Calculated properties

| Compound | Symmetry | Case | Theory | Remark | Result |
|---|---|---|---|---|---|
| orthorhombic In3Ga | Cmmm, #65 | at 1 GPa | DFT (PBEsol) | - | longest center-to-vertex distance in the In coordination polyhedron 3.343 Å; relative volume variation -1.971 % |
| orthorhombic InAlSb2 | Pmn2_1, #31 | under biaxial strain of +0.75% in the (100) plane | DFT (PBEsol) | - | longest center-to-vertex distance in the In coordination polyhedron 2.833 Å; strain perpendicular to the (100) plane -0.510 % |
| BaSrIn2O5 | Cc | +1.5% uniaxial strain along [100] | DFT (PBE) | - | longest center-to-vertex distance in the In coordination polyhedron 2.393 Å; average Poisson strain -0.498 % |
| orthorhombic InGaN2 | Pmc2_1, #26 | ε_[001] = -1%, uniaxial | DFT (PBE) | - | longest center-to-vertex distance in the In coordination polyhedron 2.183 Å |
| monoclinic In5Ga3Te8 | C2, #5 | under biaxial strain of +0.8% in the (100) plane | DFT (PBEsol) | - | longest center-to-vertex distance in the In coordination polyhedron 3.237 Å; strain perpendicular to the (100) plane -0.367 % |
| orthorhombic InAlN2 | Pmn2_1, #31 | under biaxial strain of -1.5% in the (001) plane | DFT (PBE) | - | longest center-to-vertex distance in the In coordination polyhedron 2.178 Å; strain perpendicular to the (001) plane 1.034 % |
| monoclinic In3NP2 | Pm, #6 | under biaxial strain of -1.6% in the (001) plane | r2SCAN meta-GGA | doubtful: the result may have an error that comes from the set-up or the analysis | longest center-to-vertex distance in the In coordination polyhedron 2.567 Å |
| thortveitite-type In2Ge2O7 | - | ε_[001] = +0.5%, uniaxial | DFT (PBEsol) | - | longest center-to-vertex distance in the In coordination polyhedron 2.214 Å; average Poisson strain -0.171 % |
| monoclinic In3GaAsSb3 | Cm, #8 | ε_[100] = +0.75%, uniaxial | DFT (PBEsol) | - | longest center-to-vertex distance in the In coordination polyhedron 2.837 Å; average Poisson strain -0.174 % |
| monoclinic In2Ga3AlP6 | Cm, #8 | ε_[010] = +1.5%, uniaxial | DFT (PBEsol) | - | longest center-to-vertex distance in the In coordination polyhedron 2.543 Å; average Poisson strain -0.366 % |
| monoclinic Ag2In2Si | Cm, #8 | at 16 GPa | DFT (PBEsol) | - | longest center-to-vertex distance in the In coordination polyhedron 3.005 Å; relative volume variation -14.45 % |
| In2GeSiO7 | Cm | -2% uniaxial strain along [100] | DFT (PBEsol) | - | longest center-to-vertex distance in the In coordination polyhedron 2.266 Å; average Poisson strain 0.670 % |
| orthorhombic InAuO | Cmme, #67 | under biaxial strain of -1.5% in the (001) plane | DFT (PBE) | - | longest center-to-vertex distance in the In coordination polyhedron 2.390 Å; strain perpendicular to the (001) plane 2.634 % |
| orthorhombic In8SeSTe6 | Cmm2, #35 | - | DFT (PBE) | - | longest center-to-vertex distance in the In coordination polyhedron 3.678 Å |
| orthorhombic Ni2InBi | Pmn2_1, #31 | under biaxial strain of +1.5% in the (010) plane | DFT (PBE) | - | longest center-to-vertex distance in the In coordination polyhedron 2.852 Å; strain perpendicular to the (010) plane -2.287 % |
| orthorhombic InGa3AlSb5 | Imm2, #44 | - | DFT (PBE) | - | longest center-to-vertex distance in the In coordination polyhedron 2.833 Å |
| InB2N3 | Cmc21 | -1.5% biaxial strain in the (100) plane | DFT (PBEsol) | - | longest center-to-vertex distance in the In coordination polyhedron 2.282 Å; strain perpendicular to the (100) plane 0.632 % |
| monoclinic InAl3As4 | Cm, #8 | ε_[001] = +1%, uniaxial | DFT (PBEsol) | - | longest center-to-vertex distance in the In coordination polyhedron 2.626 Å; average Poisson strain -0.262 % |
| monoclinic Sc2InGaS6 | Cm, #8 | under biaxial strain of -1% in the (001) plane | DFT (PBEsol) | - | longest center-to-vertex distance in the In coordination polyhedron 2.796 Å; strain perpendicular to the (001) plane 0.849 % |
| ScIn2N3 | Cmc21 | -1% uniaxial strain along [001] | r2SCAN meta-GGA | - | longest center-to-vertex distance in the In coordination polyhedron 2.177 Å; average Poisson strain 0.322 % |
| AgIn | Pm | +0.8% biaxial strain in the (001) plane | r2SCAN meta-GGA | - | longest center-to-vertex distance in the In coordination polyhedron 4.002 Å; strain perpendicular to the (001) plane -1.126 % |
| InGa3O6 | Cm | at 12 GPa | DFT (PBEsol) | - | longest center-to-vertex distance in the In coordination polyhedron 2.330 Å; relative volume variation -12.30 % |
| orthorhombic In3AlP2As2 | Pmm2, #25 | under biaxial strain of +3% in the (001) plane | DFT (PBE) | - | longest center-to-vertex distance in the In coordination polyhedron 2.672 Å; strain perpendicular to the (001) plane -3.206 % |
| orthorhombic Y2ScInN4 | Pmmm, #47 | - | DFT (PBE) | - | longest center-to-vertex distance in the In coordination polyhedron 2.471 Å |